Compound & Symmetry & Case & Functional & Result \\
\hline
HfTa2SiB4 & P-6m2 & - & PBEsol & volume 11.0 Å³/atom \\
Sr4Ti3GeO12 & Im-3m & (411) surface & r²SCAN & surface energy 1.21 J/m2 \\
KBa3SiS3 & Pban & - & r²SCAN & net moment 0.00 μB/atom \\
Li3Ca2Rh9As7 & P-6 & - & r2SCAN+rVV10 & shear modulus 50 GPa; Young's modulus 133 GPa \\
Cs3BiSe3 & P213 & - & the study of doping limits (r2SCAN+rVV10, against HSE06's band edges) & n-type doping limit below the conduction-band bottom 0.28 eV \\
SiAs2 & Pnma & - & r²SCAN & shear modulus 16 GPa; Young's modulus 38 GPa \\
4H(b)-TaSe2 & - & (0001) facet & r2SCAN+D4 & surface energy 0.16 J/m2 \\
Au2InAl2Sn & Cmc21 & - & r²SCAN & shear modulus 48 GPa; Young's modulus 123 GPa \\
Sc2ZrB4Bi2 & P-3m1 & - & r²SCAN & volume 16.3 Å³/atom \\
La2InGe2 & P4/mbm & (210) facet & r2SCAN+rVV10 & surface energy 0.99 J/m2 \\
Rh2TiSn & I4/mmm & (112) surface & r²SCAN & work function 4.28 eV \\
Ti6TaPd9 & Fmmm & - & r²SCAN & density 9.47 g/cm³; energy above competing phases 21 meV/atom; cohesive energy 5.12 eV/atom; states at Fermi level 0.64 per eV per atom \\
PdSi9 & R-3m & (0001) facet & RPBE & adsorption energy of O by RPBE -0.48 eV; adsorption energy of OH by RPBE -1.45 eV; adsorption energy of O less that of OH by RPBE 0.97 eV \\
ordered Hf0.25Ti0.75O2 & P-1 & (001) facet & r2SCAN+rVV10 & surface energy 0.88 J/m2 \\
CaHg3O2 & C2/m & - & r²SCAN & calculated band gap 0.95 eV \\
TlBa2F7 & P21/c & - & r²SCAN & energy of formation -3.38 eV/atom \\
Ge5O(AsO4)6 & R-3 & - & G0W0 with spin-orbit coupling & calculated band gap 6.11 eV \\
K7CuSi8 & Pa-3 & - & r²SCAN & density 1.97 g/cm³; energy above competing phases 7 meV/atom; cohesive energy 3.07 eV/atom \\
Si2ON2 & Cmc21 & (110) surface & PBEsol & surface energy 1.93 J/m2 \\
hafnon (HfSiO4) & - & - & PBEsol & bulk modulus 229 GPa \\
CoHf3Te6 & R-3 & - & r²SCAN & shear modulus 34 GPa; Young's modulus 81 GPa \\
SnAs2O6 & P-31m & - & HSE06 with spin-orbit coupling where it matters, over all directions & mean electron mass 0.35 m_e \\
V2WRe4Al & I4/mmm & (100) facet & r²SCAN & surface energy 3.27 J/m2 \\
Cu3Sn & Cmcm & H(i) defect & r²SCAN & binding energy of one added H atom -0.61 eV; volume that one added H atom takes up 2.6 Å³; change of the cell's net moment with one H atom added 0.00 μB \\